First-principles data

* GaP, point defect Na(Ga): HSE06 hybrid DFT (remark: a charge may not be stable; a less sure level) transition level ε(1+/0) measured from the VBM 0.10 eV, donor ionization energy (1+/0) 2.16 eV